One He atom in low-density amorphous SiO2 (in the ring of 9 Si and 9 O forming one cell's limiting constriction, whose centre lies 2.69 Å from the nearest atom of the undistorted network, shortest contact 2.71 Å for He···O) was studied in r2SCAN+rVV10 (remark: not checked against measurements; the glass is a bond-switching model), where its barrier to permeation (highest point of the easiest path through the glass, relative to the free gas) equals 0.00 eV, its barrier to diffusion (highest point of the easiest path through the glass, relative to the lowest site) equals 0.04 eV and its zero-point correction to the barrier to permeation equals 0.02 eV.

One HCl molecule in vitreous Si4O5N2 (closest guest–host pair H···O at 2.25 Å, in one cell's bottleneck, bounded by a ring of 6 Si, 1 N and 5 O and centred 1.93 Å from the nearest atom of the glass without the guest) was studied in rev-vdW-DF2 on r2SCAN+rVV10 geometries (remark: not checked against measurements; a learned potential made the glass; for the intact gas, which may also react with the glass), where its barrier to permeation (highest point of the easiest path through the glass, relative to the free gas) equals 2.27 eV and its barrier to diffusion (highest point of the easiest path through the glass, relative to the lowest site) equals 2.71 eV.

One triplet O2 molecule in amorphous hydrogenated silicon carbonitride (a-SiCN:H) containing 39 at.% hydrogen (Si36N22C28H54 model) (at the migration bottleneck of one glass model, centred 1.9 Å from the nearest atom before gas insertion, tightest contact 2.30 Å from guest O to host H) was studied in rev-vdW-DF2 on r2SCAN+rVV10 geometries (remark: not checked against measurements; the glass is a bond-switching model; the search can miss sites where the gas takes an electron or reacts), where its barrier to permeation (highest point of the easiest path through the glass, relative to the free gas) equals 0.06 eV and its barrier to diffusion (highest point of the easiest path through the glass, relative to the lowest site) equals 0.32 eV.

Within PBE0-D3(BJ) on r2SCAN+rVV10 geometries, one H2 molecule in porous organosilicate glass (SiCOH) with a CH3:Si ratio of 2:3 (Si27C18O45H54 model) (bottleneck of one cell, d(center–nearest atom) = 2.78 Å in the unperturbed host, guest–host d_min = 2.83 Å for H···H) (remark: not checked against measurements; the glass is a bond-switching model; a lower path may be missing) is found to have a barrier to permeation (highest point of the easiest path through the glass, relative to the free gas) of -0.07 eV and a barrier to diffusion (highest point of the easiest path through the glass, relative to the lowest site) of 0.05 eV.

One NH3 molecule in amorphous SiO2 with one OH group to six Si (modelled as Si36O75H6) (at one cell's bottleneck, in a ring of 9 Si and 9 O atoms, centred 1.73 Å from the nearest atom of the undisturbed glass, closest contact H to O 1.88 Å) was studied in rev-vdW-DF2 on r2SCAN+rVV10 geometries (remark: not checked against measurements; the glass is a bond-switching model), where its barrier to permeation (highest point of the easiest path through the glass, relative to the free gas) equals 0.37 eV and its barrier to diffusion (highest point of the easiest path through the glass, relative to the lowest site) equals 1.08 eV.